Pd2NiSb6 (#162)
functional: r²SCAN
minimum Ni–Sb interatomic distance: 2.60 Å
minimum Pd–Sb interatomic distance: 2.68 Å

AlNi3Sc3 (#63)
functional: r²SCAN
distance between nearest nickel atoms: 2.34 Å
minimum Ni–Al interatomic distance: 2.45 Å
minimum Sc–Ni interatomic distance: 2.61 Å